| compound | functional | remark | result |
|---|---|---|---|
| Fm-3m CoSi2(110) on I-42d CuAlS2(110) | r²SCAN+rVV10 | this method failed a lab check: work of separation | work of separation W_sep 1.48 J/m² |
| NbB2(0001)/Ti2AlC(0001) interface | r²SCAN+rVV10 | - | work of separation W_sep 7.93 J/m²; shortest film–substrate distance 2.36 Å; contact potential difference 1.65 eV |
| ScSi(010)/WS2(0001) interface | r²SCAN+rVV10 | this method failed a lab check: work of separation | work of separation W_sep 0.87 J/m² |
| HfN(100)/Pt5Se4(001) interface | r²SCAN+rVV10 | - | work of separation W_sep 2.22 J/m²; shortest film–substrate distance 2.70 Å; contact potential difference -3.17 eV |
| R-3m SrCN2(01-12) on Pbam Bi2Al4O9(010) | r²SCAN+rVV10 with HSE06 band edges | - | hole barrier from the film into the substrate 1.47 eV; electron barrier from the substrate into the film 2.01 eV |
| HgxMg1−xS (x = 0.3125)/Ge heterostructure, pseudomorphic on GaAs(110) | HSE06+SOC | - | hole barrier from the first layer into the second layer -2.107 eV; calculated bandgap of the first layer 2.590 eV; calculated bandgap of the second layer 0.711 eV |
| WSi2 contact on InAlP2(110) | r²SCAN with HSE06 band edges | this method failed a lab check: a barrier's change between two contacts on one III–V crystal; this method failed a lab check: a barrier's change between two nitrides or other such compounds on Si or Ge | electron injection barrier 1.01 eV; hole injection barrier 1.22 eV |
| TiAl3(101)/Mg2Sn(110) interface | r²SCAN+rVV10 | - | shortest film–substrate distance 2.55 Å; interface dipole potential step ΔV 0.48 eV |
| hexagonal BN(0001)/monolayer HfSe2 interface | r²SCAN+rVV10 | this method missed its lab check | bulk static dielectric constant of the film material along the film normal 3.34; surface-normal component of the film material's bulk electronic dielectric tensor 2.77 |
| LiGa(111)/K2Te(111) interface | r²SCAN+rVV10 | - | shortest film–substrate distance 2.70 Å; interface dipole potential step ΔV 1.11 eV |
| Pm-3m ThTe(100) on I4/mcm RbN3(001) | r²SCAN+rVV10 | - | shortest film–substrate distance 2.28 Å; interface dipole potential step ΔV 0.78 eV |
| interface between a-Mg0.7Hf0.3O1.11N0.12 and 4H-SiC | dielectric-dependent PBE0 | a learned potential made the glass | calculated Eg of the dielectric 5.110 eV |
| crystalline HfMoN2 gate electrode on a-ZrO2, interfacial oxygen 2 nm⁻² | r²SCAN with HSE06 band edges | a learned potential made the glass; doubtful | hole injection barrier 3.951 eV |
| Na0.5Ag0.5SbO3/NaSbO3 on CaTiO3(001) | a dielectric-dependent hybrid+SOC | this method failed a lab check: barrier for electrons | electron barrier from the first layer into the second layer 0.636 eV |
| Cr(110)/Si-ended 312 MAX-type Ti3SiC2(0001) interface | r²SCAN+rVV10 | - | separation between the metal and substrate slabs 1.83 Å |
| BaWO4(001)/Cu3TaS4(100) interface | r²SCAN+rVV10 | - | shortest film–substrate distance 2.01 Å |